When In10N2As5PSb2 (Pm) is calculated with DFT-PBEsol (remark: doubtful: the cell and its end members may not have kept one structure), the enthalpy of mixing ΔH_mix from the R3m end members In5NAs3Sb and In5NP3Sb is 1.652 meV per atom.